Simulation summary

We ran r2SCAN meta-GGA on Ba2Sr2PBr5 (space group Immm) and found that its calculated bandgap energy is 2.19 eV.
We ran HSE06 hybrid DFT on the (11-20) TaMo5 surface (space group P-3m1) (d_slab = 6.7 Å) and found that its calculated bandgap energy is 0.00 eV.
When Ti2NiAs (space group P21/m) is calculated with DFT-LDA, the calculated bandgap energy is 0.00 eV.
When the (010) LaBiO2Se surface (space group P21/m) (d_slab = 8.1 Å) is calculated with HSE12s, the calculated bandgap energy is 3.06 eV.
We ran DFT (PBEsol) on the (11-20) V2ZnN surface (space group R-3m) (d_slab = 4.3 Å) and found that its calculated bandgap energy is 0.00 eV.
When the (10-10) Y3CBi surface (space group P63/mmc) (d_slab = 11.7 Å) is calculated with MVS, the calculated bandgap energy is 0.00 eV.
When the (11-20) Ge2SeTe surface (space group R3m) (d_slab = 8.2 Å) is calculated with SCAN, the calculated bandgap energy is 0.82 eV.
We ran DFT (PBEsol) on the (101) AuAgIn4 surface (space group P4/mmm) (d_slab = 11.3 Å) and found that its calculated bandgap energy is 0.00 eV.